Crystal & Symmetry & Functional & Remark & Energy of formation [eV/atom] \\
\hline
A15 V$_3$Pd & - & optPBE-vdW & - & -0.1 \\
CsOsF6 & R-3m & r2SCAN+rVV10 & - & -2.4 \\
Mo$_2$SiC & Imm2 & PBEsol & - & 0.0 \\
ordered Hg$_{0.25}$Cd$_{0.75}$Te & Pmm2 & r2SCAN & - & -0.5 \\
LaYGeSe & R3m & r2SCAN & - & -1.6 \\
TaAsP & P4/nmm & OFR2 & doubtful: it includes the strain energy of another functional's geometry & -0.5 \\
ScAuO$_2$ & R$\bar{3}$m & PBEsol & - & -2.3 \\
HfScAg8 & P4/m & r2SCAN+SOC & - & -0.1 \\
ScTiNi$_4$ & F$\bar{4}$3m & MS1 & - & -0.4 \\
RbAgSe & P6$_3$/mmc & r2SCAN & - & -0.8 \\
Al$_3$Ga$_2$P$_3$Se$_3$ & Pmm2 & HSE06 & - & -0.8 \\
TaNb$_2$Co$_2$Mo & Cmmm & RPA@r2SCAN & - & 0.0 \\